Simulation summary

rMS-RPBEl predicts that an ultrathin sheet of discandium trisulfide (No. 164) (1 ML) (remark: doubtful: it includes the strain energy of another functional's geometry) has a formation energy of -1.9 eV/atom.

PET-OMat-S (machine-learned potential) predicts that Cu7Al (No. 166) has a formation energy of 0.0 eV/atom.

BEEF-vdW predicts that CuAgAu2O4 (P21/m) (remark: doubtful: it includes the strain energy of another functional's geometry) has a formation energy of -0.1 eV/atom.

DFT-LDA predicts that Y2Sc3In2N7 (No. 107) (remark: doubtful: it includes the strain energy of another functional's geometry) has a formation energy of -1.8 eV/atom.